{"compound": "Hf2SiSe2", "space_group": "R-3m", "method": "r2SCAN+rVV10", "volume [Å³/atom]": 22.4}
{"compound": "Li2SrPbO4", "space_group": "I-42m", "method": "rev-vdW-DF2", "volume [Å³/atom]": 13.3}